We ran GGA-PBEsol on hexagonal Ti₄C₃S (space group P6₃/mmc, no. 194) and found that its density of states within about 0.4 eV of the Fermi level is 0.266 states/eV per atom. We ran r²SCAN on a substitutional Mo impurity at the Nb site (site 1 of 3) in trigonal V₂Nb₃C₂N₃ (space group P3m1, no. 156) (1 in 12) and found that its density of states within about 0.4 eV of the Fermi level is 0.478 states/eV per atom.